Calculations on InGaS₃ (C2/m, No. 12) with r²SCAN yield a m_h* (harmonic average over directions) of 0.317 m0.
With LDA, we obtain for Mg₂CdZn₂O₅ (R3m, No. 160) ([11-20] axis strained uniaxially by -1%) a m_h* (harmonic average over directions) of 0.904 m0.